Calculated properties

Crystal	Symmetry	Case	Theory	Remark	Result	expt.
monoclinic CoFe2Ni(010) slab	Cm	7.5 Å thick	PBE	-	work function 4.16 eV	-
rhombohedral In2N5Sc2Y	R-3m	-	PBEsol	-	unit-cell parameter a 3.297 Å; c 39.34 Å	-
orthorhombic O4TaW(010) slab	Cmmm	14.2 Å thick	PBE	-	γ_surf 1.20 J m⁻²	-
cubic ordered Mg0.5Cd0.5Ag	Fm-3m	neutral magnesium-on-cadmium antisite (MgCd), supercell size: 32 atoms	PBEsol	-	DOS within ~0.4 eV of EF 0.279 states/eV per atom	-
orthorhombic CrMoN2	Pmm2	-	PBE	doubtful	DOS within ~0.4 eV of EF 0.668 states/eV per atom	-
scheelite-type HfSiO4	I41/a	-	PBEsol	-	calculated VBM–CBM gap 4.89 eV	HfSiO4 (amorphous): band gap = 6.0 eV
ZrTiN2	P4/mmm	-	PBE	-	enthalpy of formation -1.68 eV per atom	-
orthorhombic ordered GaSe0.25S0.75	Imm2	neutral sulfur-on-selenium antisite (SSe), 32-atom supercell, referenced to the pure elements	LDA	doubtful: it includes the strain energy of another functional's geometry	formation energy -0.32 eV	-
CrSi2	P6422	-	r²SCAN	-	calculated minimum direct band gap 0.755 eV	smallest direct gap = 0.67 eV (optical absorption)
orthorhombic Al2CuMg(001) slab	Cmcm	10.6 Å thick	r²SCAN	doubtful: it includes the strain energy of another functional's geometry	γ_surf 1.55 J m⁻²	-
Fe4Ni	Fmmm	(010) surface, 5.9 Å film	PBEsol	-	work function 4.97 eV	-
rutile O2Sn(001) slab	-	4.8 Å thick	r²SCAN	-	electron affinity (EA) 5.55 eV	O2Sn (P42/mnm): electron affinity = 4.9 eV
LaPt2GeSi	P4/nmm	-	PW91	-	DOS within ~0.2 eV of EF 0.534 states/eV per atom	-
orthorhombic CaSiSr	Pnma	arsenic replacing silicon (AsSi), 25% As doping	PBEsol	doubtful	net spin magnetisation per cell 0.217 μB; maximum local spin moment 0.010 μB	-
Ag2SnTe3	Imm2	(100) surface, 4.6 Å film	PBEsol	-	γ_surf 0.27 J m⁻²	-
rhombohedral C5HfTa4	R-3m	-	optB86b-vdW	doubtful: it includes the strain energy of another functional's geometry	enthalpy of formation -0.78 eV per atom	-